Calculated properties

rhombohedral Ta$_{3}$Nb$_{3}$Ir$_{2}$ in R32 / OFR2 / density of states within about 0.2 eV of the Fermi level 0.508 states/eV per atom
CaYPt2 in Amm2 / r2SCAN+rVV10 / density of states within about 0.2 eV of the Fermi level 0.414 states/eV per atom / mean Fermi velocity 5.457 10⁵ m/s
monoclinic HfZrSe$_{2}$Te$_{2}$ in Cm, -1.5% isotropic strain within the (100) plane / rVV10 / density of states within about 0.2 eV of the Fermi level 0.237 states/eV per atom / energy relative to the unstrained cell 4.010 meV/atom / mean in-plane stress, positive in tension -1.509 GPa
rhombohedral PbSi$_{3}$Ge$_{4}$ in R3m, -2.25% isotropic strain within the (0001) plane / HSE / density of states within about 0.2 eV of the Fermi level 0.118 states/eV per atom / energy relative to the unstrained cell 11.78 meV/atom / mean in-plane stress, positive in tension -3.615 GPa
cubic ReO$_{3}$ in Pm$\bar{3}$m, uniaxial strain ε = +0.5% along [111] / WC / density of states within about 0.2 eV of the Fermi level 0.221 states/eV per atom / mean Fermi velocity 8.679 10⁵ m/s / energy relative to the unstrained cell 0.200 meV/atom / uniaxial stress, positive in tension 0.965 GPa
VIr3 in Pm-3m, +1.5% uniaxial strain along [001] / optB88-vdW / density of states within about 0.2 eV of the Fermi level 0.581 states/eV per atom / mean Fermi velocity 4.663 10⁵ m/s / energy relative to the unstrained cell 3.810 meV/atom / uniaxial stress, positive in tension 5.853 GPa
tetragonal Bi$_{2}$ScInO in P4/mmm / r²SCAN / density of states within about 0.2 eV of the Fermi level 0.440 states/eV per atom
HfZrAu2 in P4mm / r²SCAN / density of states within about 0.2 eV of the Fermi level 0.488 states/eV per atom / mean Fermi velocity 4.816 10⁵ m/s / Drude plasma energy (mean over directions) 4.364 eV / Drude plasma energy (in the basal plane) 4.641 eV / Drude plasma energy (along c) 3.748 eV / resistivity times mean free path, ρλ (mean over directions) 14.76 10⁻¹⁶ Ω m²
cubic TiTaMnNi in F$\bar{4}$3m, +1% isotropic strain within the (001) plane / GGA-PBEsol / density of states within about 0.2 eV of the Fermi level 1.088 states/eV per atom / mean Fermi velocity 2.847 10⁵ m/s / energy relative to the unstrained cell 1.822 meV/atom / mean in-plane stress, positive in tension 2.273 GPa
rhombohedral Au$_{4}$SrAs$_{2}$ in R$\bar{3}$m / r2SCAN+SOC / density of states within about 0.2 eV of the Fermi level 0.195 states/eV per atom
tetragonal PtPd$_{2}$Al in P4/mmm / HSE / density of states within about 0.2 eV of the Fermi level 0.535 states/eV per atom / mean Fermi velocity 4.743 10⁵ m/s / shear modulus (Hill average) 66.99 GPa / Young's modulus (Hill average) 180.7 GPa / elastic constant C11 249.6 GPa / elastic constant C12 169.1 GPa
tetragonal SrCu$_{2}$GeP in I4mm / LDA / density of states within about 0.2 eV of the Fermi level 0.241 states/eV per atom